{"compound": "gaseous cyclo[C(CH3)(SiCl3)CHCHCHCH]", "method": "PBE0-D3(BJ)", "length of the longest Si-Cl bond [angstrom]": 2.05}
{"compound": "gaseous SiCl3OCH(CH3)2", "method": "PBE0-D3(BJ)", "length of the longest Si-Cl bond [angstrom]": 2.04}